We ran LAK on r2SCAN geometries on a Ga atom (neighbours O at 1.88, 1.90, 1.95 and 2.08 Å; H at 1.59 Å; nearest metal Ga at 2.94 Å; 1.59 Å from the defect) at an O vacancy holding one H (charge 0; as H on metal; the missing O was bonded to 3 Ga; nearest metals Ga at 1.7 Å, Ga at 1.9 Å, Ga at 2.1 Å, Ga at 2.8 Å and Ga at 3.1 Å) in amorphous Ga2O3 (a-Ga2O3) (remark: not checked against measurements; a learned potential made the glass; the isotropic part lacks core polarization; this form is never the stable one in HSE06) and found that its a_iso for ⁶⁹Ga is 148 MHz, its principal value of A(⁶⁹Ga) with the smallest magnitude is 142 MHz, its intermediate-magnitude principal value of the ⁶⁹Ga hyperfine tensor is 142 MHz and its principal value of A(⁶⁹Ga) with the largest magnitude is 159 MHz.
We ran scalar-relativistic r2SCAN on an isolated neutral Na–Sr atom pair (lowest electronic state found, the interaction energy over the bare nuclei's repulsion) (remark: not checked against measurements) and found that its φ(r = 1.1 Å) is 0.0107, its φ(r = 1.2 Å) is 0.00835, its φ(r = 1.3 Å) is 0.00646, its φ(r = 1.4 Å) is 0.00498, its φ(r = 1.5 Å) is 0.00382 and its φ(r = 1.6 Å) is 0.00295.
When gas-phase negative ion formation via e⁻ + SiHI → SiH + I⁻ is calculated with r2SCAN-D4//ωB97X-D3(BJ) (remark: not checked against measurements), the thermochemical threshold at 0 K is 0.03 eV.
When a surface Ta atom (bonded to 5 N, and to Cl of the adsorbate; 0.6 Å below the adsorbate-free surface's top heavy atom; one of 3 alike) beside reacted SiHCl3 (split into Cl2HSi (on Ta) and Cl (on Ta)) on uncovered, distorted (100) face of TaN in its cubic phase (coverage 0.65 per nm²) is calculated with r2SCAN ΔSCF on r2SCAN+rVV10 geometries (remark: its lab check passed, but had no case like this; the thin slab distorts; the surface is metastable, as it has a lower form; the slab is probably too thin, so it may be 0.4 eV off; its calibration, in a metal, may not carry over; other products may be lower), the Ta 4f7/2 binding energy (referenced to the Fermi level, calibrated to one measured line) is 24.03 eV.
We ran DFT (LDA) on P21/c ZrO2 with 18.8% of the cations replaced by La, charge-balanced by O vacancies at 4.69% site concentration (stress-free, one quasi-random Zr26La6O61 cell) (remark: not checked against measurements) and found that its shortest edge length of the pseudo-cubic unit cell is 5.191 angstrom, its median of the three pseudocubic lattice parameters is 5.247 angstrom and its longest pseudocubic axis is 5.307 angstrom.
We ran HSE06-D3(BJ)//r2SCAN+rVV10 on the reaction SiH3CH3(g) → SiH2CH3* + H* (dissociative adsorption) at the two atoms of one dimer (bare Ge and bare Ge) on 2×1-reconstructed clean Ge(001) (2.56 nm² cell) (remark: r2SCAN+rVV10 missed its lab check on barriers) and found that its activation barrier relative to the adsorbed state is 0.72 eV, its transition state energy with respect to the isolated reactants is 0.08 eV, its reverse activation energy is 1.77 eV and its overall reaction barrier, maximum energy rise from any state to a subsequent state is 0.72 eV.
When CH2CHCHO on Rh(111) is calculated with rev-vdW-DF2, the shortest C–Rh bond length between adsorbate and surface is 2.11 angstrom, the shortest O–Rh bond length between adsorbate and surface is 2.18 angstrom, the r_max(C–H), adsorbate-internal bonds is 1.10 angstrom, the longest C-C bond length in the adsorbate is 1.46 angstrom and the length of the C–O bond in the adsorbed state is 1.36 angstrom.
We ran r2SCAN+rVV10 on a surface O atom (bonded to 2 H and Al; donating an H bond to Cl, donating an H bond to O; 0.1 Å above the adsorbate-free surface's top heavy atom) beside reacted HCl (split into Cl (with no bond to the surface) and H (on O)) on AlN(10-10) surface with every topmost Al capped by one OH and every topmost N by one H (coverage 1.08 per nm²) (remark: the surface is metastable, as it has a lower form; other products may be lower) and found that its O-H bond length (min) is 1.01 angstrom, its largest bonded O–H distance is 1.05 angstrom, its O-Al bond distance is 1.81 angstrom, its donated H-bond length (H···O) is 1.65 angstrom and its donated H-bond length (H···Cl) is 1.79 angstrom.
When the gas-phase dissociative electron attachment e⁻ + TiCl3(OPh) → TiCl3 + OPh⁻ is calculated with r2SCAN-D4//ωB97X-D3(BJ) (remark: not checked against measurements), the thermochemical threshold at 0 K is 1.27 eV.
We ran DFT-r2SCAN on an O atom (neighbours Ga at 1.84 Å (which has 3 O), Ga at 1.87 Å (4 O), Zn at 2.20 Å (5 O), Zn at 2.23 Å (5 O); 2.95 Å from the defect) at an O vacancy (charge +1; the missing O was bonded to 3 Ga; nearest metals Ga at 1.7 Å, Ga at 1.9 Å, Ga at 2.1 Å, Ga at 2.8 Å and Zn at 3.1 Å) in amorphous Ga-Zn-O with Ga:Zn = 5:1 (remark: not checked against measurements; a learned potential made the glass; this form is never the stable one in HSE06) and found that its A_iso(¹⁷O) is -36.6 MHz, its ¹⁷O hyperfine tensor eigenvalue closest to zero is -24.9 MHz, its intermediate-magnitude ¹⁷O A-tensor principal component is -25.1 MHz and its principal value of A(¹⁷O) with the largest magnitude is -59.8 MHz.
We ran r2SCAN+rVV10 on the etch step (*N)3SiF + COF2(g) → (*N)2SiF2 + *N(COF) (COF2 breaking the Si-N back bond) on amorphous Si3N4 with 4.3 F and 4.3 NH per nm² (at the Si that starts bonded to F at 1.58, N at 1.73, N at 1.77 and N at 1.80 Å, whose 1.77 Å bond breaks, 1.16 nm² cell) (remark: one patch of a glass that a learned potential made; one site of one small amorphous model; the surface is metastable, as it has a lower form) and found that its ZPE correction to Ea (adsorbed state → TS) is -0.03 eV, its ΔZPE (separated reactants → TS) is 0.02 eV and its ZPE(adsorbed reactant state) − ZPE(separated reactants) is 0.05 eV.
When the aqueous cleavage of the Si-Si bond of Si(SiH3)2(OH)-SiH3 (a cluster model of silicon) by HF2⁻ (6 further explicit waters, etchant at 1 mol/L, associative path) is calculated with PBE0-D3(BJ)/SMD//B3LYP-D4 (remark: this method missed its lab check; the change with temperature is unreliable), the common logarithm of the transition-state theory (TST) rate per bond per second in 1 molar etchant at 80 °C is -1.5.
We ran r2SCAN+rVV10 on the reaction [C6H4N3]H* + Hf(NMe2)4 → [C6H4N3]Hf(NMe2)3* + HNMe2 (Hf(NMe2)4 = tetrakis(dimethylamido)hafnium) at a full inhibitor layer of benzotriazole (bound by benzotriazole → C6H5N3*; 1.9 per nm²) on bare Ru(0001) (1.57 nm² cell) (remark: not checked against measurements) and found that its ΔE_rxn (separated reactants → adsorbed products) is -1.60 eV and its overall reaction energy, separated reactants to separated products is -1.30 eV.
We ran RPBE on rescaled r2SCAN geometries on the Ti_Al-N_i pair in Al (Fm-3m) (108-site supercell) (remark: not checked against measurements; takes r2SCAN's k-mesh correction, which is too large for this functional; the interaction reaches far, so further shells and periodic images may matter) and found that its E_bind for the most energetically favourable geometry found (positive if bound) is 0.134 eV.
When polar orthorhombic (Pca21) Hf0.5Zr0.5O2 with Ba on 3.12% of the cation sites and compensating vacancies on 1.56% of the O sites ((111) film at -2% biaxial strain, one quasi-random Zr16Hf15BaO63 cell, single domain, axis 1 the long one and 3 along the polarization as counted from fluorite) is calculated with DFT-r2SCAN (remark: not checked against measurements), the piezoelectric charge constant d33,f of a clamped film, perpendicular to the film plane is -4.21 pm/V.
We ran HSE06-D3(BJ)//r2SCAN+rVV10 on the reaction O-H* + Hf(NMe2)4 → O-Hf(NMe2)3* + HNMe2 (Hf(NMe2)4 = tetrakis(dimethylamido)hafnium) at a full inhibitor layer of aniline (bound by aniline + OH* → C6H6N* + H2O; 2.7 per nm²) on amorphous MoO3 with 4.1 OH/nm² (model of the native oxide on Mo) (1.46 nm² cell) (remark: not checked against measurements; a structure isn't fully relaxed; one patch of a glass that a learned potential made) and found that its overall reaction energy, separated reactants to separated products is -2.07 eV.
We ran r2SCAN+rVV10 on adsorption structure of SF6 on dehydrated a-SiO2 bearing 1.4 free OH nm⁻² and strained, surface-exposed silicon atoms (coverage 0.69 per nm², intact) (remark: one small patch, and a learned potential made the glass; the surface is metastable, as it has a lower form) and found that its shortest nonbonded F···Si distance between adsorbate F and surface Si is 3.24 angstrom and its maximum adsorption-induced S–F bond length change is 0.008 angstrom.
We ran HSE06 on r2SCAN geometries on an O atom (bonded to 1 In, 1 Ga and 2 Zn; to 2 Ga and 1 Zn without the defect; 3.49 Å from the defect) at an O vacancy holding one H (charge -1; as H on metal; the missing O was bonded to 1 In, 1 Ga and 1 Zn; nearest metals Zn at 1.8 Å, In at 2.3 Å, Ga at 2.8 Å, Zn at 3.2 Å and Ga at 3.5 Å) in amorphous phase of In-Ga-Zn-O with 1:3:2 cation stoichiometry (remark: such values missed their lab check; a learned potential made the glass; metals trap two of the electrons, and in HSE06 such forms are almost never as stable as charge +1; includes a lasting rearrangement of the glass; the sign means little, as η is near 1) and found that its ¹⁷O quadrupolar coupling constant C_Q is 3.32 MHz.
We ran r2SCAN+rVV10//rev-vdW-DF2 on the reaction Co(CH3CH(CH3)NCHCNCH(CH3)CH3)(iPr-dad)* → Co(iPr-dad)* + CH3CH(CH3)NCHCNCH(CH3)CH3* on Si-terminated CoSi2(111) (iPr-dad: 1,4-diisopropyl-1,4-diazabutadiene) (remark: the same calculation in rev-vdW-DF2 missed its lab check; close to its periodic image, so may depend on the cell's size; the barrier may be too low, as DFT didn't follow the whole path; the barrier may be far too high, as the path may not begin at the reactant's lowest pose; DFT didn't follow the whole path) and found that its activation energy from the adsorbed reactant is 0.90 eV.
We ran ωB97M-V//PBE0-D3(BJ) in PySCF on the gas-phase reaction Li(NEtMe) → LiH + MeN=CHMe (remark: not checked against measurements) and found that its reaction enthalpy ΔHr at T = 298 K is 129.3 kJ/mol.
When an yttrium substitutional on silicon in zinc blende Si0.5Ge0.5 (an ordered alloy, charge +1, atom: Ge with 3 Si at 2.40 to 2.41 Å and 1 Y at 2.86 Å, 2.9 Å from the defect) is calculated with r2SCAN ΔSCF (remark: such values missed their lab check; one k-point can split like atoms by about 0.3 eV), the change in germanium 2p binding energy from its perfect-crystal value is -0.44 eV, the Ge 2p BE shift due to initial-state effects, relative to the perfect lattice is -0.41 eV and the core-hole screening component of the germanium 2p XPS chemical shift vs. the defect-free crystal is -0.03 eV.
We ran a mean-field microkinetic model on r2SCAN+rVV10//rev-vdW-DF2 (worse than guessing on published processes) on thermal ALD of Mo on Mo(110) using MoF5 and H2 (doses: 10 Pa for 2 s then 100 Pa for 10 s, with 5 s purges) (remark: this model missed its lab check; no growth of Mo; that may be false, as this functional puts deposition too far uphill) and found that its net growth per cycle (GPC) of Mo at 100 °C is 0.00 atoms/nm².
We ran DFT (LDA) on wurtzite AlN with Gd on 8.33% of the cation sites ((0001) film at +3% biaxial strain, one quasi-random Al44Gd4N48 cell) (remark: the same calculation in r2SCAN+rVV10 missed its lab check) and found that its kt² is 19.6 %.
We ran LAK on r2SCAN geometries on an In atom (neighbours O at 2.13, 2.15, 2.16, 2.18, 2.19 and 2.50 Å; nearest metal Zn at 2.98 Å; 4.76 Å from the defect) at an O vacancy (charge +1; the missing O was bonded to 1 In and 2 Zn; nearest metals Zn at 1.7 Å, In at 1.9 Å, Zn at 2.3 Å, In at 3.3 Å and Zn at 3.3 Å) in a-InGaZnO4 obtained at a quenching rate of 270 K ps⁻¹ (remark: not checked against measurements; a learned potential made the glass; it may ionize in a larger cell; the isotropic part lacks core polarization; this form is never the stable one in HSE06) and found that its ¹¹⁵In hyperfine tensor average (Axx + Ayy + Azz)/3 is 116 MHz, its A_min(¹¹⁵In) (hyperfine principal value of smallest magnitude) is 114 MHz, its ¹¹⁵In hyperfine coupling tensor principal component (intermediate in magnitude) is 114 MHz and its ¹¹⁵In A-tensor principal value (largest by absolute value) is 121 MHz.